Computed values

r2SCAN with semicore states gives an O atom (bonded to 2 In and 1 Ga at 1.82 to 2.22 Å) in amorphous oxide with a metal composition of In:Ga:Zn = 1:3:2 (defect-free, quenched sample 7) (remark: such values missed their lab check; a learned potential made the glass) a ¹⁷O C_Q of 4.83 MHz.
r2SCAN+rVV10 gives Mo(CO)6 adsorbed on a full inhibitor layer of benzenethiol (bound by PhSH + NH2* → C6H5S* + NH3; 3.4 per nm²), less one molecule per cell, on amorphous Si3N4 with 4.3 NH2 and 4.3 NH per nm² (1.16 nm² cell) (remark: one patch of a glass that a learned potential made; the slab has a lower form) a shortest distance from the molecule's O to the surface's H of 2.17 Å, a Δz of the precursor's Mo from the undisturbed layer's top heavy atom, positive above it of 1.6 Å and a net Bader charge of the adsorbed molecule of -0.04 e.
detailed balance with unit sticking on RPBE//rev-vdW-DF2 gives NO adsorbed on Al/Rh-terminated RhAl(110) (remark: the same calculation in rev-vdW-DF2 missed its lab check on binding energies) a log10(k_des/s⁻¹) at 200 °C of 4.7, a log10(k_des/s⁻¹) at 300 °C of 6.7 and a log10(k_des/s⁻¹) at 400 °C of 8.0.
ωB97X-D3(BJ) gives gaseous HfCl3(NH3)⁻ (singlet, anion of: amminetrichlorohafnium) a ZPE of 1.107 eV, a lowest harmonic frequency of 51 1/cm and a highest harmonic frequency ω_max of 3644 1/cm.